DFT results

Formula & Case & Functional & Remark & ¹⁷O quadrupolar coupling constant C_Q [MHz] \\
\hline
In-Ga-O in the amorphous phase (In:Ga at. ratio 1:2) & O atom (bonded to 1 In and 2 Ga; 2.74 Å from the defect) at an O vacancy holding two H (charge 0; as two H on metals; the missing O was bonded to 2 Ga; nearest metals Ga at 1.7 Å, Ga at 1.9 Å, Ga at 2.6 Å, In at 3.4 Å and In at 3.5 Å) & HSE06 on r²SCAN geometries & such values missed their lab check; a learned potential made the glass; includes a lasting rearrangement of the glass & 5.68 \\
non-crystalline In–Ga–Zn oxide with [In]:[Ga]:[Zn] = 10:1:1 & O atom (bonded to 3 In; 3.27 Å from the defect) at interstitial H (charge -1; as H on metal; nearest metals Ga at 1.6 Å, In at 2.9 Å, In at 3.1 Å, Zn at 3.2 Å and In at 3.3 Å) & LAK on r²SCAN geometries & such values missed their lab check; a learned potential made the glass; the structure isn't a minimum in HSE06; usually not the lowest form at this charge & 5.23 \\
non-crystalline In–Ga–Zn oxide with [In]:[Ga]:[Zn] = 3:2:1 & O atom (bonded to 1 In and 2 Ga at 1.79 to 2.12 Å) (the lower in coupling of 2 such), no defects, quench #4 & HSE06 on r²SCAN geometries & such values missed their lab check; a learned potential made the glass & 5.59 \\
non-crystalline In–Ga–Zn oxide with [In]:[Ga]:[Zn] = 2:3:1 & O atom (bonded to 2 Ga and 2 Zn at 1.88 to 2.06 Å), no defects, quench #5 & HSE06 on r²SCAN geometries & such values missed their lab check; a learned potential made the glass & 1.45 \\